Simulation summary

Sc2O3 (scandium oxide) (R-3c) by rigid-ion Morse (force field) -> energy relative to the Pna21 structure -77.08 meV/atom
MgSiN2 (R-3m) by PBE (remark: doubtful: it includes the strain energy of another functional's geometry) -> energy relative to the Pna21 structure 281.6 meV/atom
Li3CuF6 (lithium copper fluoride) (P21/c) by LDA+U (remark: doubtful: it includes the strain energy of another functional's geometry) -> energy relative to the Pna21 structure 11.50 meV/atom
stishovite (O2Si) by rigid-ion Morse (force field) (remark: doubtful) -> energy relative to the Pna21 structure 190.0 meV/atom
alpha-GaLiO2 by MACE-MPA-0 (machine-learned potential) -> energy relative to the Pna21 structure 59.66 meV/atom